Computed values

interstitial H near the interface of Al2O3 on cation-terminated In0.5Ga0.5As(001), 7.3 Å into the In0.5Ga0.5As from interface 1, the upper cation-terminated (001) face of In0.5Ga0.5As against Al2O3, bonded to 1 As at charge +1, bonded to 1 Ga at charge -1 by TASK (remark: one site in one model; a metastable level in HSE06; the same calculation in HSE06 missed its lab check) -> E$_t$ − E$_v$ (0/-1), In$_{0.5}$Ga$_{0.5}$As 0.25 eV
an As vacancy near the interface of pseudomorphic In0.5Ga0.5As on InP(001), 3.7 Å into the In0.5Ga0.5As from interface 1, at a site bonded to 2 Ga + 2 In by DFT-r2SCAN (remark: one site in one model; one charge is only metastable; not converged with the cell's size; the same calculation in HSE06 missed its lab check) -> E$_t$ − E$_v$ (+1/-1), In$_{0.5}$Ga$_{0.5}$As 0.48 eV, E$_t$ − E$_v$ (0/-1), In$_{0.5}$Ga$_{0.5}$As 0.44 eV, E$_t$ − E$_v$ (-1/-2), In$_{0.5}$Ga$_{0.5}$As 0.88 eV